Calculations on the polar Pca2₁ phase of HfO2 with 6.25 cat.% Ho and compensating vacancies on 1.56% of O sites (zero external stress, one Hf30Ho2O63 SQS supercell, one domain, index 1 for the long axis and 3 for the polar axis, pointing along P relative to fluorite) with r²SCAN+rVV10 (remark: not checked against measurements) yield an e33 piezoelectric coefficient of -1.35 C/m², an e31 piezoelectric coefficient of -1.35 C/m², an e32 piezoelectric coefficient of -1.40 C/m², an e15 piezoelectric coefficient of -0.19 C/m² and an e24 piezoelectric coefficient of 0.61 C/m².